DFT results

Q: What does r²SCAN give for tin diffusing by the vacancy mechanism in dinickel silicide (Ni$_2$Si) (space group Pnma, orthorhombic) (Ni-substitutional, in a pair with V_Ni, axes chosen so that c > a > b) (remark: this method missed its lab check; an upper bound)?
A: The activation energy of diffusion at a fixed vacancy concentration is 0.89 eV.

Q: What does RPBE on r²SCAN geometries give for tantalum diffusing by the vacancy mechanism in TiRu (space group Pm$\bar{3}$m, cubic) (Ti-site substitutional–vacancy pair, vacancy also on the Ti site) (remark: the same calculation in r2SCAN missed its lab check)?
A: The activation energy of diffusion at a fixed vacancy concentration is 3.03 eV.

Q: What does RPBE on r²SCAN geometries give for Ag migration by the vacancy mechanism in Ni3Si (space group Pm-3m) (on Ni's site, paired with a vacancy of Ni) (remark: the same calculation in r2SCAN missed its lab check; an upper bound)?
A: The activation energy of diffusion at a fixed vacancy concentration is 0.75 eV.

Q: What does optB86b-vdW on r²SCAN geometries give for gallium diffusing by the vacancy mechanism in Nb$_4$N$_3$ (space group I4/mmm, tetragonal) (Nb-site substitutional–vacancy pair, vacancy also on the Nb site) (remark: the same calculation in r2SCAN missed its lab check)?
A: The activation energy of diffusion at a fixed vacancy concentration is 3.17 eV.

Task: estimate the optB86b-vdW on r²SCAN geometries result for antimony diffusing by the vacancy mechanism in ruthenium monosilicide (RuSi) (space group Pm$\bar{3}$m, cubic) (Si-site substitutional–vacancy pair, vacancy also on the Si site) (remark: the same calculation in r2SCAN missed its lab check).
Answer: activation energy of diffusion at a fixed vacancy concentration 2.06 eV

Task: estimate the r²SCAN result for lanthanum diffusing by the vacancy mechanism in Ti$_2$CN (space group I4$_1$/amd, tetragonal) (ordered alloy, substitutional on the Ti site, paired with a Ti vacancy) (remark: this method missed its lab check).
Answer: activation energy of diffusion at a fixed vacancy concentration 3.74 eV

Q: What does r²SCAN give for beryllium diffusing by the vacancy mechanism in ditungsten carbide (W$_2$C) (space group P$\bar{3}$1m, trigonal) (W-site substitutional–vacancy pair, vacancy also on the W site) (remark: this method missed its lab check)?
A: The activation energy of diffusion at a fixed vacancy concentration is 2.40 eV.

Q: What does r²SCAN give for sodium diffusing by the vacancy mechanism in tantalum carbide (TaC) (space group Fm$\bar{3}$m, cubic) (Ta-site substitutional–vacancy pair, vacancy also on the Ta site) (remark: this method missed its lab check)?
A: The activation energy of diffusion at a fixed vacancy concentration is 5.45 eV.

Q: What does r²SCAN give for lanthanum diffusing by the vacancy mechanism in AlTa$_2$C (space group P6$_3$/mmc, hexagonal) (Al-site substitutional–vacancy pair, vacancy also on the Al site) (remark: this method missed its lab check; an upper bound)?
A: The activation energy of diffusion at a fixed vacancy concentration is 0.19 eV.

Task: estimate the RPBE on r²SCAN geometries result for tin diffusing by the vacancy mechanism in iridium monosilicide (IrSi) (space group Pnma, orthorhombic) (Si-substitutional, in a pair with V_Si, axes chosen so that c > a > b) (remark: the same calculation in r2SCAN missed its lab check; an upper bound).
Answer: activation energy of diffusion at a fixed vacancy concentration 0.98 eV

Q: What does PBEsol on r²SCAN geometries give for lithium diffusing by the vacancy mechanism in titanium carbide (TiC) (space group Fm$\bar{3}$m, cubic) (Ti-site substitutional–vacancy pair, vacancy also on the Ti site) (remark: the same calculation in r2SCAN missed its lab check; a lower path may be missing)?
A: The activation energy of diffusion at a fixed vacancy concentration is 3.78 eV.

Task: estimate the r²SCAN result for cobalt diffusing by the vacancy mechanism in molybdenum disilicide (MoSi$_2$) (space group I4/mmm, tetragonal) (Si-site substitutional–vacancy pair, vacancy also on the Si site) (remark: this method missed its lab check; may not be converged with the cell's size; an upper bound).
Answer: activation energy of diffusion at a fixed vacancy concentration 0.72 eV

Q: What does optB86b-vdW on r²SCAN geometries give for niobium diffusing by the vacancy mechanism in copper dialuminide (CuAl$_2$) (space group I4/mcm, tetragonal) (Al-site substitutional–vacancy pair, vacancy also on the Al site) (remark: the same calculation in r2SCAN missed its lab check)?
A: The activation energy of diffusion at a fixed vacancy concentration is 0.68 eV.

Q: What does optB86b-vdW on r²SCAN geometries give for bismuth diffusing by the vacancy mechanism in tungsten carbide (WC) (space group P$\bar{6}$m2, hexagonal) (W-site substitutional–vacancy pair, vacancy also on the W site) (remark: the same calculation in r2SCAN missed its lab check)?
A: The activation energy of diffusion at a fixed vacancy concentration is 3.19 eV.

Task: estimate the r²SCAN result for Nb migration by the vacancy mechanism in MoN (space group Pnma) (on Mo's site, paired with a vacancy of Mo, axes b < c < a) (remark: this method missed its lab check; the perfect host can distort, which makes this less sure).
Answer: activation energy of diffusion at a fixed vacancy concentration 2.65 eV

Task: estimate the RPBE on r²SCAN geometries result for Mg migration by the vacancy mechanism in AuAl2 (space group Fm-3m) (on Al's site, paired with a vacancy of Al) (remark: the same calculation in r2SCAN missed its lab check).
Answer: activation energy of diffusion at a fixed vacancy concentration 0.88 eV